First-principles data

With r2SCAN+rVV10 with HSE06 band edges, we obtain for C on Bi's site in rhombohedral Bi2Te3 [R-3m] (with the pure elements as reservoirs) (remark: not checked against measurements) a formation energy with Fermi level in mid gap of 4.80 eV and a most stable charge with Fermi level in mid gap of 0.00 e.

With rev-vdW-DF2 with HSE06 band edges, we obtain for Hf_Ge in hexagonal germanium(IV) oxide (with the pure elements as reservoirs) (remark: not checked against measurements) a formation energy with Fermi level in mid gap of -4.68 eV and a most stable charge with Fermi level in mid gap of 0.00 e.

With r2SCAN with HSE06 band edges, we obtain for Hf_Y in YAG (yttrium aluminium garnet) (with the pure elements as reservoirs) (remark: not checked against measurements) a formation energy with Fermi level in mid gap of 0.28 eV and a most stable charge with Fermi level in mid gap of 1 e.

Calculations on C_La in hexagonal lanthanum sesquioxide (with the pure elements as reservoirs) with rev-vdW-DF2 with HSE06 band edges (remark: not checked against measurements) yield a formation energy with Fermi level in mid gap of 7.23 eV and a most stable charge with Fermi level in mid gap of 1 e.

Calculations on Ar_i in α-trisilicon tetranitride [P31c] (with the pure elements as reservoirs) with r2SCAN with HSE06 band edges (remark: a lower state may be missing; not checked against measurements) yield a formation energy with Fermi level in mid gap of 3.03 eV and a most stable charge with Fermi level in mid gap of 0.00 e.

Calculations on N on O's site in tetragonal PbTiO3 [P4mm] (on the 2c site with 2 Ti neighbours at a mean 1.97 Å, with the pure elements as reservoirs) with HSE06 hybrid DFT (remark: not checked against measurements) yield a formation energy with Fermi level in mid gap of 4.07 eV, a most stable charge with Fermi level in mid gap of -1 e, a formation energy with Fermi level at valence band top (charge +3) of 2.84 eV, a formation energy with Fermi level at valence band top (charge +2) of 3.23 eV and a formation energy with Fermi level at valence band top (charge -1) of 5.64 eV.

Calculations on Sn on Zn's site in ZnInGaO4 [R3m] (with the pure elements as reservoirs) with rev-vdW-DF2 with HSE06 band edges (remark: not checked against measurements) yield a formation energy with Fermi level in mid gap of -1.30 eV and a most stable charge with Fermi level in mid gap of 2 e.

With rev-vdW-DF2 with HSE06 band edges, we obtain for Se_As in zinc-blende gallium monoarsenide (with the pure elements as reservoirs) (remark: not checked against measurements) a formation energy with Fermi level in mid gap of -0.09 eV and a most stable charge with Fermi level in mid gap of 1 e.

Calculations on S_Ge in zinc-blende GeSi [F-43m] (with the pure elements as reservoirs) with r2SCAN with HSE06 band edges (remark: not checked against measurements) yield a formation energy with Fermi level in mid gap of 1.62 eV and a most stable charge with Fermi level in mid gap of 1 e.

Calculations on interstitial C in GaAl7N8 [Cm] (an ordered alloy, with the pure elements as reservoirs) with HSE06 hybrid DFT (remark: a lower state may be missing; not checked against measurements) yield a formation energy with Fermi level in mid gap of 6.47 eV, a most stable charge with Fermi level in mid gap of 1 e, a formation energy with Fermi level at valence band top (charge +4) of 0.18 eV, a formation energy with Fermi level at valence band top (charge +2) of 1.86 eV, a formation energy with Fermi level at valence band top (charge +1) of 3.85 eV and a formation energy with Fermi level at valence band top (charge 0) of 6.68 eV.

Calculations on Si_i in C-type dysprosium sesquioxide (with the pure elements as reservoirs) with rev-vdW-DF2 with HSE06 band edges (remark: a lower state may be missing; an unsure finite-size correction; the guest's 4f shell is frozen; not checked against measurements) yield a formation energy with Fermi level in mid gap of 1.02 eV and a most stable charge with Fermi level in mid gap of 4 e.

Calculations on Co_Ti in cubic strontium titanium trioxide [Pm-3m] (with the pure elements as reservoirs) with rev-vdW-DF2 with HSE06 band edges (remark: not checked against measurements) yield a formation energy with Fermi level in mid gap of 6.96 eV and a most stable charge with Fermi level in mid gap of -1 e.

With rev-vdW-DF2 with HSE06 band edges, we obtain for Ag_Ti in rutile (titanium(IV) oxide) (with the pure elements as reservoirs) (remark: not checked against measurements) a formation energy with Fermi level in mid gap of 9.91 eV and a most stable charge with Fermi level in mid gap of -2 e.

Calculations on Sn_Te in α-tellurium(IV) oxide [P4_12_12] (with the pure elements as reservoirs) with r2SCAN with HSE06 band edges (remark: not checked against measurements) yield a formation energy with Fermi level in mid gap of -0.56 eV and a most stable charge with Fermi level in mid gap of 0.00 e.

Calculations on interstitial As in ScAl7N8 [Cm] (an ordered alloy, with the pure elements as reservoirs) with rev-vdW-DF2 with HSE06 band edges (remark: a lower state may be missing; not checked against measurements) yield a formation energy with Fermi level in mid gap of 7.25 eV and a most stable charge with Fermi level in mid gap of 0.00 e.

Calculations on Fe_Cu in cuprite red copper oxide (with the pure elements as reservoirs) with rev-vdW-DF2 with HSE06 band edges (remark: not checked against measurements) yield a formation energy with Fermi level in mid gap of 0.59 eV and a most stable charge with Fermi level in mid gap of 0.00 e.